1. Bi2S2Se [R-3m], +1.6% uniaxial strain along [1-100]: HSE06+D3(BJ) average volume per atom 25.8 Å3/atom
2. Cu1 Ga1 Hg2 Te4 [I-42m, No. 121]: r2SCAN+D3(BJ)-ATM average volume per atom 30.8 Å3/atom
3. Mo1 Nb1 Se3 Te1 [P3m1, No. 156], -2% (0001) biaxial strain: rVV10 average volume per atom 22.7 Å3/atom
4. Ca2 In1 Ir1 N1 [P4/mmm, No. 123]: mBEEF average volume per atom 20.4 Å3/atom